## WCoAl (0001) surface (P3₁12), 8.5 Å thick film
r2SCAN meta-GGA results
electronic DOS in a window of about ±0.2 eV centered on the Fermi energy: 0.612 states/eV per atom

## TiPt₈ (001) surface (I4/mmm), 5.9 Å thick film
MEAM (force field) results
surface energy per unit area: 2.52 J m⁻²

## Hf₂Ga (I4/mcm), neutral Ga self-interstitial, 24 atoms per supercell
DFT (PBE) results
electronic DOS in a window of about ±0.4 eV centered on the Fermi energy: 0.784 states/eV per atom

## ordered MoSe₀.₅Te₁.₅ (P3m1), Br substituting for Te (site 1 of 3), 1 in every 12 substituted
r2SCAN meta-GGA results
theoretical largest spacing between adjacent energy levels near the Fermi level: 0.552 eV
theoretical energy gap between occupied and unoccupied states: 0.000 eV

## SrLaGaO₄ (Imm2), neutral vacant Sr site, biaxially strained by -1.5% in the (100) plane, cell of 35 atoms
DFT (PBEsol) results
remark: doubtful: the moment doesn't fit the electron count, so bands are partly filled on this k-mesh
net spin magnetic moment per cell: 0.788 μB
largest on-site spin moment: 0.098 μB

## Au, Ga substitutional, 6.25% Ga doping
PBE+D3(BJ) results
remark: doubtful: the k-mesh, or the interpolation on it, may be too coarse
electronic DOS in a window of about ±0.4 eV centered on the Fermi energy: 0.295 states/eV per atom

## CoCuSi4 (R-3m)
DFT (PBE) results
remark: without LO-TO splitting
ω_max(Γ): 356 cm-1

## CoNiSi2 (Pmc21), (010) surface, 11.6 Å film
DFT (PBE) results
vacuum work function: 4.17 eV

## antifluorite Na2S (Fm-3m), (110) surface, 11.6 Å film
DFT (PBE) results
ionization potential (IP): 4.52 eV

## Ti2P (P-62m), neutral Ti vacancy (11-fold site), 27-atom cell
DFT (PBEsol) results
remark: doubtful
electronic DOS in a window of about ±0.4 eV centered on the Fermi energy: 0.708 states/eV per atom

## LaRhSb (P-62m)
MACE-MPA-0 (machine-learned potential) results
K0: 90 GPa

## SnSSe (P2/m), P substituting for Se, 1 in every 8 substituted
PBE+D3(BJ) results
remark: doubtful: the moment doesn't fit the electron count, so bands are partly filled on this k-mesh
net spin magnetic moment per cell: 0.541 μB
largest on-site spin moment: 0.127 μB